Calculated properties

The (1 0 0) facet of BaAlSiF in P4/nmm (slab thickness = 12.6 Å) was studied in HSE12+SOC, where its conduction band minimum below the vacuum level equals 3.02 eV.